Calculated properties

Calculations on CuNb2Sb3 (P-4m2) with SOGGA (remark: without LO-TO splitting) yield an ω_max(Γ) of 234 cm-1. With DFT (PBEsol), we obtain for triclinic NaC₉H₇O₇ (P1̄) (under uniaxial strain of -1.5% in the [001] direction, other dimensions fixed) (remark: doubtful: the cell isn't fully relaxed; without LO-TO splitting) an ω_max(Γ) of 3353 cm-1. Calculations on monoclinic As₂Ge₄K₄PSb (Cm) with PET-OMat-S (machine-learned potential) (remark: without LO-TO splitting) yield an ω_max(Γ) of 305 cm-1. With DFT-LDA, we obtain for orthorhombic AuCNO (Cmcm) (remark: without LO-TO splitting) an ω_max(Γ) of 2174 cm-1. Calculations on hexagonal Pd₂Si₃ (P6₃/mmc) with HSE06 hybrid DFT (remark: without LO-TO splitting) yield an ω_max(Γ) of 337 cm-1. Calculations on monoclinic GaLiY (C2/m) with SevenNet-0 (machine-learned potential) (remark: doubtful: it relaxed to a cell whose proportions differ from the given one's by over 8%; without LO-TO splitting) yield an ω_max(Γ) of 371 cm-1. Calculations on tetragonal Ba₂MnO₆S (P4/mmm) with DFT (PBEsol) (remark: not the ground state; without LO-TO splitting) yield an ω_max(Γ) of 466 cm-1. Calculations on NbZn2Tl (P4/mmm) with DFT (PBEsol) (remark: without LO-TO splitting) yield an ω_max(Γ) of 209 cm-1. Calculations on monoclinic C₂O₆P₂S₂ (C2/c) (6 GPa) with rVV10 (remark: without LO-TO splitting) yield an ω_max(Γ) of 1537 cm-1. Calculations on ZnInAsTe (R3m) with PET-OMAD-S (machine-learned potential) (remark: without LO-TO splitting) yield an ω_max(Γ) of 223 cm-1. With MACE-MPA-0 (machine-learned potential), we obtain for trigonal BiI₆MgNa (P312) (remark: without LO-TO splitting) an ω_max(Γ) of 187 cm-1. Calculations on tetragonal Co₈NbW₃ (P4̄m2) with DFT (PBEsol) (remark: without LO-TO splitting) yield an ω_max(Γ) of 413 cm-1.